compound	case	theory	ZPVE [eV]
gaseous GaMe2(iPr-amd)	name: (N,N'-diisopropylacetamidinato)dimethylgallium	ωB97X-D3(BJ)	8.650
gaseous TePh2⁺	doublet, cation of: diphenyltellurium	ωB97X-D3(BJ)	4.986